Simulation summary

thermal ALD of Ir on Ir(100) from Ir(C2H4)2Cp, then O2, then H2, doses: 10 Pa for 2 s then 100 Pa for 10 s then 100 Pa for 10 s, with 5 s purges by a mean-field microkinetic model on optB88-vdW//rev-vdW-DF2 (worse than guessing on published processes) (remark: this model missed its lab check; the model has no sink for the precursor's carbon, so any that stays limits growth; no sign that the precursor is stable; near this end, the outcome rests on a by-product's vapour pressure, which is very unsure; near this end, etching may be this functional's error) => T$_{max}$ of the ALD window (temperature scan from 50 to 400 °C) 375 °C
Pt(111) surface under thermal ALD of Pt with Pt(CH$_3$)$_2$(CO)$_2$, O$_2$ and H$_2$ supplied in turn, doses: 10 Pa for 2 s then 100 Pa for 10 s then 100 Pa for 10 s, with 5 s purges by a mean-field microkinetic model on RPBE//rev-vdW-DF2 (worse than guessing on published processes) (remark: this model missed its lab check; the model has no sink for the precursor's carbon, so any that stays limits growth; no sign that the precursor is stable; saturation is unsure, as dense layers rebuild the surface) => T$_{max}$ of the ALD window (temperature scan from 50 to 400 °C) 400 °C
thermal ALD of Ti5Si3 on Si/Ti-terminated Ti5Si3(0001) from TiI4, then SiH4, then H2, doses: 10 Pa for 2 s then 100 Pa for 10 s then 100 Pa for 10 s, with 5 s purges by a mean-field microkinetic model on r²SCAN+rVV10//rev-vdW-DF2 (worse than guessing on published processes) (remark: this model missed its lab check) => T$_{max}$ of the ALD window (temperature scan from 50 to 400 °C) 275 °C
thermal ALD of Ni on Ni(111) from Ni(dmap)2, then H2, doses: 10 Pa for 2 s then 100 Pa for 10 s, with 5 s purges, dmap: 1-dimethylamino-2-propoxide by a mean-field microkinetic model on r²SCAN+rVV10//rev-vdW-DF2 (worse than guessing on published processes) (remark: this model missed its lab check; the model has no sink for the precursor's carbon, so any that stays limits growth; no sign that the precursor is stable) => T$_{max}$ of the ALD window (temperature scan from 50 to 400 °C) 400 °C